Task: estimate the r²SCAN+rVV10 result for Li3VO4·8H2O [Pc, monoclinic].
Answer: average volume per atom 8.7 A^3/atom

Q: What does r²SCAN give for double perovskite InAgCs2F6 [Fm-3m, cubic]?
A: The average volume per atom is 18.6 A^3/atom.

Q: What does r²SCAN give for AlAuPdMn [F-43m, cubic]?
A: The average volume per atom is 15.3 A^3/atom.

Task: estimate the r²SCAN result for Nb15Hf [Pm-3m, cubic].
Answer: average volume per atom 18.3 A^3/atom

Q: What does r²SCAN give for Rh2NbTi [P4/mmm, tetragonal]?
A: The average volume per atom is 15.2 A^3/atom.

Task: estimate the r²SCAN result for Fr2O2F6 [P1, triclinic].
Answer: average volume per atom 21.2 A^3/atom

Q: What does r²SCAN+rVV10 give for antiperovskite Sr3SbN [Pm-3m]?
A: The average volume per atom is 27.5 A^3/atom.

Q: What does r²SCAN give for NaAcTi2O6 [Imm2]?
A: The average volume per atom is 11.9 A^3/atom.

Task: estimate the r²SCAN result for Zn2RuLa [Pnma, orthorhombic].
Answer: average volume per atom 19.6 A^3/atom

Q: What does r²SCAN give for TlSm3C [Pm-3m, cubic]?
A: The average volume per atom is 25.6 A^3/atom.

Task: estimate the r²SCAN result for AlInMnS4 [I-4, tetragonal].
Answer: average volume per atom 23.2 A^3/atom

Q: What does r²SCAN give for Pt8Ba2As [Amm2, orthorhombic]?
A: The average volume per atom is 19.8 A^3/atom.